ωB97M-V with measured sublimation enthalpies gives the reaction Ir(EtCp)(chd)(g) + 4.633 N2H4(g) → Ir(s) + 139/15 HCN(g) + 17/3 H2(g) + 56/15 CH4(g) (chd: 1,3-cyclohexadiene) (remark: this method missed its lab check) a reaction enthalpy ΔH at T = 298 K of 4.29 eV.
ωB97M-V with measured sublimation enthalpies and rev-vdW-DF2's formation energy of the solid gives the reaction 2 Ni(iPr-dad)2(g) + 3 Al(CH3CH(CH2)CH3)3(g) → Ni2Al3(s) + 9 CH3C(CH2)CH3(g) + 8 CH3CCH(g) + 8 HCN(g) + 33/2 H2(g) (iPr-dad: 1,4-diisopropyl-1,4-diazabutadiene) (remark: this method missed its lab check) a reaction enthalpy ΔH at T = 298 K of 30.10 eV.
ωB97M-V with measured sublimation enthalpies and rev-vdW-DF2's formation energy of the solid gives the reaction Co(acac)3(g) + 2 SiH4(g) → CoSi2(s) + 9/2 C2H2(g) + 6 CO(g) + 10 H2(g) (acac: acetylacetonate) (remark: this method missed its lab check) a reaction enthalpy ΔH at T = 298 K of 14.63 eV.
ωB97M(2) with measured sublimation enthalpies gives the reaction Ti(CH3)2Cp2(g) + 16 H2(g) → Ti(s) + 12 CH4(g) (remark: the same calculation in ωB97M-V missed its lab check) a reaction enthalpy ΔH at T = 298 K of -10.41 eV.
CCSD(T) with measured sublimation enthalpies and rev-vdW-DF2's formation energy of the solid gives the reaction Ni(Me-amd)2(g) + [Al(CH3)2Cl]2(g) → NiAl(s) + Al(Me-amd)Cl2(g) + CH3NC(CH3)NCH2(g) + 1/2 H2(g) + 4 CH3(g) (Me-amd: N,N'-dimethylacetamidinate) a reaction enthalpy ΔH at T = 298 K of 5.87 eV.
ωB97M-V with measured sublimation enthalpies and rev-vdW-DF2's formation energy of the solid predicts that the reaction Ni(Me-amd)2(g) + 1/3 Si3H8(g) → NiSi(s) + 2 CH3NC(CH3)NCH2(g) + 7/3 H2(g) (Me-amd: N,N'-dimethylacetamidinate) (remark: this method missed its lab check) has a reaction enthalpy ΔH at T = 298 K of 0.09 eV.
ωB97M(2) with measured sublimation enthalpies gives the reaction Ru(CH2CHCHCH2)(PhEt)(g) + 4 CH3CH2OH(g) → Ru(s) + 4 CH3CHO(g) + 6 C2H4(g) (PhEt: ethylbenzene) (remark: the same calculation in ωB97M-V missed its lab check) a reaction enthalpy ΔH at T = 298 K of 4.65 eV.
CCSD(T) with measured sublimation enthalpies predicts that the reaction Rh(hfac)(CO)2(g) + 5/2 O2(g) → Rh(s) + 5/2 CF2O(g) + 2 CO2(g) + 5/2 CO(g) + HF(g) (hfac: hexafluoroacetylacetonate) has a reaction enthalpy ΔH at T = 298 K of -10.13 eV.